When Ca3Mg2Ga [Cmmm, No. 65] is calculated with r2SCAN, the density of states within about 0.4 eV of the Fermi level is 0.621 states/eV per atom.
When a neutral missing Ti atom (Va_{Ti}) (site 2 of 2) in Ti3VC3 [Cmcm, No. 63] (supercell of 28 atoms) is calculated with PBEsol (remark: doubtful: the average over energy may be far from the value at the Fermi level itself, and can even change the other way), the density of states within about 0.4 eV of the Fermi level is 0.527 states/eV per atom.
We ran r2SCAN+rVV10 on Ti8CN4 [P-4m2] and found that its density of states within about 0.4 eV of the Fermi level is 0.512 states/eV per atom.
We ran r2SCAN+rVV10 on yttrium dicarbide (YC2) [C2/m, No. 12] and found that its density of states within about 0.4 eV of the Fermi level is 0.113 states/eV per atom.
When a neutral missing Fe atom (V_{Fe}) in FePtNi2 [P4/mmm, No. 123] (supercell of 32 atoms) is calculated with PBEsol, the density of states within about 0.4 eV of the Fermi level is 0.882 states/eV per atom, the spin polarisation near the Fermi level is -43.16 %, the net spin moment of the cell is 34.96 μB and the largest spin moment on one atom is 3.065 μB.
When a neutral missing Ca atom (V_{Ca}) in Ca2Pd3Au [R-3m, No. 166] (supercell of 24 atoms) is calculated with r2SCAN, the density of states within about 0.4 eV of the Fermi level is 0.401 states/eV per atom.
When Au substituting for Ag (7-fold site) in LaAg8Te6 [R-3] (1 in 16) is calculated with vdW-DF-C09, the density of states within about 0.4 eV of the Fermi level is 0.392 states/eV per atom.
We ran PBEsol on a neutral missing Sc atom (V_{Sc}) (14-fold site) in Sc4Rh2PtGa [R-3m, No. 166] (supercell of 32 atoms) and found that its density of states within about 0.4 eV of the Fermi level is 0.536 states/eV per atom.
We ran r2SCAN on Pd10AgAu [P4/mmm, No. 123] and found that its density of states within about 0.4 eV of the Fermi level is 1.363 states/eV per atom and its energy of mixing from Pd5Au and Pd5Ag in the P4/mmm structure is -5.348 meV/atom.
When a Si-for-Bi substitution (Si_{Bi}) in Sr4BiP2 [I-42d, No. 122] (site fraction 1/4) is calculated with r2SCAN, the density of states within about 0.4 eV of the Fermi level is 0.728 states/eV per atom.
When LaAg3In2 [P6_3/mmc, No. 194] is calculated with vdW-DF3-opt1, the density of states within about 0.4 eV of the Fermi level is 0.402 states/eV per atom.
When WPd5Pt3 [Imm2] is calculated with rSCAN, the density of states within about 0.4 eV of the Fermi level is 0.810 states/eV per atom.
When a Ga-for-Si substitution (Ga_{Si}) in Si4Sn3Ge [P-43m, No. 215] (6.25% Ga-doped) is calculated with PBEsol, the density of states within about 0.4 eV of the Fermi level is 0.166 states/eV per atom.
We ran r2SCAN+rVV10 on a neutral missing Fe atom (V_{Fe}) (14-fold site) in Fe4CoAl [P4/mmm, No. 123] (supercell of 24 atoms) and found that its density of states within about 0.4 eV of the Fermi level is 0.529 states/eV per atom, its spin polarisation near the Fermi level is -40.75 %, its net spin moment of the cell is 45.38 μB and its largest spin moment on one atom is 2.956 μB.
When a neutral N self-interstitial (N_{i}) in Zr4InGeN2 [P-6m2, No. 187] (supercell of 32 atoms) is calculated with BEEF-vdW, the density of states within about 0.4 eV of the Fermi level is 0.431 states/eV per atom.
When a Pb-for-As substitution (Pb_{As}) in LaRhAsO [P4/nmm, No. 129] (site fraction 1/8) is calculated with HSE06, the density of states within about 0.4 eV of the Fermi level is 0.301 states/eV per atom.
When a Bi-for-Sc substitution (Bi_{Sc}) in Sc2AsSe [P6_3/mmc, No. 194] (25% Bi-doped) is calculated with r2SCAN, the density of states within about 0.4 eV of the Fermi level is 0.439 states/eV per atom.
We ran PBEsol on neutral interstitial Xe (Xe_{i}) in Y4Ga3Al [Pmm2, No. 25] (supercell of 32 atoms) and found that its density of states within about 0.4 eV of the Fermi level is 0.768 states/eV per atom.
When Mo2P3 [Amm2, No. 38] is calculated with LDA, the density of states within about 0.4 eV of the Fermi level is 0.224 states/eV per atom.
We ran r2SCAN on Ru4Co5 [I4/mmm, No. 139] and found that its density of states within about 0.4 eV of the Fermi level is 0.966 states/eV per atom, its spin polarisation near the Fermi level is -19.20 % and its largest spin moment on one atom is 1.990 μB.
When La5Ru2Au [Fmmm, No. 69] is calculated with HSE06, the density of states within about 0.4 eV of the Fermi level is 0.739 states/eV per atom.
When a neutral missing Au atom (V_{Au}) in Hf3AuN [Pm-3m, No. 221] (supercell of 40 atoms) is calculated with MVS, the density of states within about 0.4 eV of the Fermi level is 0.470 states/eV per atom.
We ran SCAN+rVV10 on IrCo2Al3 [P4/mmm, No. 123] and found that its density of states within about 0.4 eV of the Fermi level is 0.279 states/eV per atom, its spin polarisation near the Fermi level is 42.28 % and its largest spin moment on one atom is 0.355 μB.
We ran HSE06 on a neutral missing As atom (V_{As}) (4-fold site) in Sr2Pd4As3 [C2, No. 5] (supercell of 36 atoms) and found that its density of states within about 0.4 eV of the Fermi level is 0.297 states/eV per atom.
When Ir substituting for Co (site 2 of 2) in Co4NiSi10 [I4/mmm] (12.5% Ir) is calculated with r2SCAN, the density of states within about 0.4 eV of the Fermi level is 0.254 states/eV per atom.
When a neutral missing Ca atom (V_{Ca}) in CaPt2ZnSi [P4/nmm, No. 129] (supercell of 30 atoms) is calculated with r2SCAN+SOC, the density of states within about 0.4 eV of the Fermi level is 0.419 states/eV per atom.
We ran HSE06 on Ba2YS3 [C2/m, No. 12] and found that its density of states within about 0.4 eV of the Fermi level is 0.283 states/eV per atom.
When a Ta-for-Nb substitution (Ta_{Nb}) (site 2 of 3) in Nb3WS8 [Cm, No. 8] (site fraction 1/9) is calculated with LDA, the density of states within about 0.4 eV of the Fermi level is 0.561 states/eV per atom.
We ran v2-sregTM on a neutral Ag-on-Al antisite (Ag_{Al}) (site 3 of 4) in AgAl7 [P4/mmm, No. 123] (supercell of 32 atoms) and found that its density of states within about 0.4 eV of the Fermi level is 0.370 states/eV per atom.
When neutral interstitial F (F_{i}) in BaIrRhO6 [P312, No. 149] (supercell of 27 atoms) is calculated with LAK, the density of states within about 0.4 eV of the Fermi level is 0.480 states/eV per atom.
We ran OFR2 on a Ga-for-Pt substitution (Ga_{Pt}) in PtCoO2 [R-3m, No. 166] (site fraction 1/7) (remark: doubtful) and found that its density of states within about 0.4 eV of the Fermi level is 0.239 states/eV per atom.
When NbPd14Al [P4/mmm, No. 123] is calculated with r2SCAN+SOC, the density of states within about 0.4 eV of the Fermi level is 0.906 states/eV per atom.